Simulation summary

We ran r²SCAN+U+rVV10 on Br4 Cr1 Na1 (space group C2/m) and found that its hole effective mass along b is 0.75 m₀ and its hole effective mass at 24° from [101] is 2.8 m₀.
We ran r²SCAN+rVV10 on C<sub>7</sub>H<sub>8</sub>Cl<sub>3</sub>N (space group P2<sub>1</sub>/c) and found that its hole effective mass along b is 16 m₀, its hole mass 8° off the ab-plane normal is 18 m₀ and its hole effective mass m<sub>h</sub>* at 8° from [100] is 26 m₀.
We ran r²SCAN+U on Fe3 Li4 O12 Te1 (space group P2) and found that its magnetization M is 0.0 μB per atom.
When As3 La2 Y1 (space group I4/mmm) is calculated with r²SCAN+rVV10, the volume per atom is 28 Å³/atom.
When Br8 Ga2 Ge1 (space group C2/m) is calculated with r²SCAN+rVV10, the energy separation ΔE to the next valence band is 0.51 eV.
When TiGe2O6 (space group C2/c) is calculated with DFT-r2SCAN, the shear elastic modulus is 54.2 GPa, the Young's modulus (Y) is 137 GPa, the Poisson's coefficient ν is 0.26, the ρ is 4.15 g/cm³, the K is 95.4 GPa and the universal elastic anisotropy (A<sub>U</sub>) is 0.14.
When Mg3Si6As8 (space group P4332) is calculated with DFT-r2SCAN, the energy separation ΔE to the next valence band is 0.00 eV.
When LaPd4Sn2 (space group I4/mcm) is calculated with DFT-r2SCAN, the volume per atom is 20 Å³/atom.